Calculated properties

| Compound | Space group | System | lab value | Method | Remark | Polycrystalline longitudinal elastic wave velocity vl [km/s] | Transverse sound velocity vt of the polycrystalline aggregate [km/s] | Elastic Debye temperature θD [K] |
|---|---|---|---|---|---|---|---|---|
| NbRbF3 | Pm-3m, No. 221 | - | - | MACE-MPA-0 (machine-learned potential) | - | 4.518 | 1.840 | 237.2 |
| Ba2PbSnO6 | Fm-3m | - | - | PBE | doubtful | 5.333 | 3.139 | 414.6 |
| wurtzite SiGe | - | - | - | GFN1-xTB (tight binding) | - | 5.914 | 3.244 | 377.7 |
| MgAuAl | F-43m | - | - | MACE-MPA-0 (machine-learned potential) | - | 3.792 | 1.864 | 228.7 |
| rocksalt lanthanum arsenide | Fm-3m, No. 225 | - | - | PBE | - | 4.539 | 2.657 | 282.7 |
| NaLaTi2O6 | Fm-3m | - | - | SevenNet-0 (machine-learned potential) | - | 7.797 | 4.339 | 630.4 |
| Fe3NiN | Pm-3m | on the lattice of Fe3PdN | - | MACE-MPA-0 (machine-learned potential) | - | 5.993 | 3.251 | 481.5 |
| β-tin Si | I41/amd | - | Si (Fd-3m): transverse speed of sound 5.35 km/s (298 K, isotropic average from elastic moduli); Si (diamond structure, Fd-3m): longitudinal speed of sound 8433 m/s; Si (phase not stated): Debye temperature 645 K (low-temperature value) | GFN1-xTB (tight binding) | - | 8.688 | 4.920 | 635.7 |